* cubic perovskite SrSiO3, at a pressure of 10 GPa: TPSSh computed band gap 4.79 eV
* Pb2FeWO6 (space group Fm-3m), keeping the Ba2FeWO6 lattice: LAK net magnetic moment 0.40 μB per atom
* CaTa2O6 (space group Imm2): r2SCAN density 7.049 g/cm³, mean distance to the nearest neighbour 1.999 Å, lattice constant a 5.547 Å, lattice constant b 7.712 Å, lattice constant c 5.484 Å, mean distance from the Ca site to its 5 nearest neighbours 2.394 Å
* GaAl2BP4 (space group Pm): PBEsol formation energy -0.37 eV per atom
* Al4P3As (space group Amm2), keeping the Ga4P3As lattice: r2SCAN mean distance to the nearest neighbour 2.372 Å, mean distance from the Al site to its 4 nearest neighbours 2.384 Å
* Zn2GeTe4 (space group I-42m): r2SCAN+D3(BJ)-ATM formation energy -0.31 eV per atom
* Cs2P2SO5 (space group Imm2): r2SCAN (remark: doubtful: the cell and its end members may not have kept one structure) energy of mixing from CsPS3 and CsPO3 in the Immm structure 39.91 meV/atom
* Ag2CdI4 (space group I-42m), +2.4% biaxial strain in the (100) plane: OFR2 volume 36.7 Å³ per atom
* TaPt (space group P4/nmm): EAM (force field) (remark: doubtful: it relaxed to a cell whose proportions differ from the given one's by over 8%) elastic constant C44 78.20 GPa, Poisson's ratio (Hill average) 0.391
* Ga5BP6 (space group Pmm2): r2SCAN volume 18.7 Å³ per atom
* MgHf2Ti (space group P4/mmm): r2SCAN+SOC density of states within about 0.2 eV of the Fermi level 0.884 states/eV per atom, mean Fermi velocity 2.538 10⁵ m/s
* InSbSSe2 (space group P3m1), [11-20], [1-100] shear strain component = +3%: HSE06+D3(BJ) lowest optical phonon at the zone centre (negative if imaginary) 41.36 cm⁻¹
* ZrZnCoAl (space group F-43m): HSE06 volume 14.7 Å³ per atom
* BaBi2S4 (space group Cmcm): TASK computed smallest direct gap 1.757 eV
* Sc3AgAl2 (space group P4/mmm), keeping the Sc3CuAl2 lattice: SevenNet-l3i5 (machine-learned potential) (remark: without LO-TO splitting) highest zone-center phonon frequency 298 cm⁻¹
* Y2Sc2O (space group P4/mmm): MACE-MPA-0 (machine-learned potential) lowest optical phonon at the zone centre (negative if imaginary) 97.98 cm⁻¹
* Al2SnGeSe3S (space group Cm): HSE06 volume 24.2 Å³ per atom
* chalcopyrite MgSiAs2 (space group I-42d), +0.8% biaxial strain in the (100) plane: PET-OMAD-S+D3(BJ) (machine-learned potential) volume 22.7 Å³ per atom
* BaCaMgTe3 (space group Cmcm): DD-PBE0 computed band gap 2.50 eV
* InB2P2Sb (space group P3m1): PBEsol bulk modulus 90 GPa
* Nb2CN (space group P3m1): PBEsol formation energy -0.39 eV per atom
* Sc2MnOs2Sn (space group P-3m1): LDA (remark: doubtful: it includes the strain energy of another functional's geometry) formation energy -0.11 eV per atom
* B11 TiAg, [100], [001] shear strain component = +2.4%: HSE06 computed band gap 0.00 eV
* SrPb5Te6 (space group C2/m): PBEsol (remark: doubtful) mean electronic relative permittivity 20.97, long-wavelength refractive index (mean over directions) 4.579